DFT results

| Compound | Space group | Case | Method | Remark | Result |
|---|---|---|---|---|---|
| Cd4HgSeTe4 | I-4 | +2.4% uniaxial strain along [110] | PET-MAD-S 1.6 (machine-learned potential) | without LO-TO splitting | ω_max(Γ) 164 cm⁻¹ |
| intermetallic Ta4W | R-3m | - | LDA | - | cell volume per atom 16.8 Å3/atom |